orthorhombic Mo5Ir (space group Cmmm)
functional: GGA-PBEsol
remark: without LO-TO splitting
top zone-centre optical mode: 243 cm-1